First-principles data

PBEsol gives Ru_Cu in chalcopyrite copper gallium selenide (site fraction 1/10) a M_tot per cell of 2.926 μ_B and a maximum local spin moment of 1.529 μ_B. r2SCAN+D3(BJ) predicts that S_Cl (site 2 of 3) in La₂H₂Cl₃I in #156 (site fraction 1/12) has a M_tot per cell of 1 μ_B and a maximum local spin moment of 0.725 μ_B. r2SCAN gives La2ScPdO6 in C2/m a mean density of states in a window of roughly ±0.4 eV centred on EF of 0.249 states/eV per atom. r2SCAN+SOC gives Pb_Ta (next to 4 Mo and 4 W) in ordered TaW₀.₇₅Mo₀.₂₅ in #47 (site fraction 1/16) an energy of substitution of 2.47 eV. PBEsol predicts that Tl2TeCl2Br4 in C2/m has an electron effective mass of 0.47 mₑ. SCAN+rVV10 gives a thin film exposing the (110) face of CaBa₂TeO₆ (roughly 12 Å in thickness, outermost O sites occupied by Se) an electron affinity (EA) of 3.97 eV. optB88-vdW gives the (010) face of ZnAgSr₂ in #38 (d_slab = 6.8 Å) (remark: doubtful: it includes the strain energy of another functional's geometry) a surface energy σ of 0.87 J/m². r2SCAN gives Si_Al (site 1 of 5) in Al₅ScN₆ in #156 (site fraction 1/20) a M_tot per cell of 1 μ_B and a maximum local spin moment of 0.093 μ_B. optPBE-vdW gives the (11-20) face of Ga₂ZnPd₂Y in #164 (d_slab = 8.5 Å) (remark: doubtful: it includes the strain energy of another functional's geometry) a surface energy σ of 1.22 J/m². r2SCAN predicts that the (010) surface of BiSO3F in P21/m (3.5 Å film) has a VBM depth below vacuum of 6.27 eV. r2SCAN predicts that GaInZn₂Ag₂S₆ in #1 has a density ρ of 4.596 g cm⁻³, an avg. NN distance rNN of 2.343 Å, a lattice parameter along the a axis of 6.844 Å, a b of 6.844 Å, a unit-cell parameter c of 6.892 Å and an avg. distance from Ga to its 4 NNs of 2.301 Å. HSE06 gives neutral Bi_Co in BiZnCoLa₂ in #123 (30-atom cell, chemical potentials of the pure elements) (remark: doubtful: it includes the strain energy of another functional's geometry) a defect formation energy of 2.55 eV. PET-OMat-S (machine-learned potential) gives CuSrAs in #187 a mean atomic volume of 22.9 Å3/atom. M06-SX predicts that In_Al (next to 4 As) in Al₃GaPAs₃ in #38 (site fraction 1/18) has a calculated largest gap near EF of 2.131 eV and a calculated energy gap between occupied and unoccupied states of 2.131 eV. r2SCAN gives CrWB in #62 a mean density of states in a window of roughly ±0.4 eV centred on EF of 0.613 states/eV per atom. PBEsol predicts that the (100) surface of In2GaPSb2 in I-4m2 (10.9 Å film) has an electron affinity (EA) of 4.10 eV. r2SCAN+SOC predicts that Bi₂AuAs in #160 has a mean density of states in a window of roughly ±0.4 eV centred on EF of 0.414 states/eV per atom. HISS predicts that the (100) face of BiAs₃Se₆ in #11 (d_slab = 21.9 Å) has a VBM depth below vacuum of 5.72 eV. r2SCAN predicts that Sb_Sn in SnGaBaH in #156 (site fraction 1/9) (remark: doubtful) has an energy of substitution of -0.15 eV. HSE06+D3(BJ) gives Ge substituting for N in CuH6N2Br in C2/c (1 in 12) a calculated largest gap near EF of 3.412 eV and a calculated energy gap between occupied and unoccupied states of 0.000 eV. WC gives Ag2GeS2Se in Cmc21 a mh* (harmonic average over directions) of 0.812 mₑ. BEEF-vdW predicts that the (110) face of GaZnFe₄ in #12 (d_slab = 3.5 Å) has a total magnetic moment per atom of 1.81 μB per atom. HSE06 gives the (11-20) face of TlGdSe₂ in #166 (d_slab = 6.2 Å) a maximum local spin moment of 6.888 μ_B. LDA predicts that the (110) face of GaCoRhFe in #216 (d_slab = 8.2 Å) has a work function of 4.89 eV.